Computed values

When cubic NiRhF6 (Fm-3m, no. 225) is calculated with r2SCAN+U, the average Bader volume of Ni is 8.5 Å3, the average Bader volume of Rh is 10.5 Å3 and the average Bader volume of F is 14.7 Å3.

We ran HSE06 on rhombohedral FrBe2(BO3)F2 (R32, no. 155) and found that its computed band gap E_g is 7.29 eV.

We ran r²SCAN on hexagonal LiLa3GeS7 (P6_3, no. 173) and found that its volume is 22.8 A^3/atom.

We ran HSE06 on Ag2HgGeO4 (Fmm2) and found that its computed band gap E_g is 0.87 eV.